First-principles data

Bi3 Sb1 Se6, two-dimensional (2D) nanosheet by DFT (PBE) => ionization energy 5.72 eV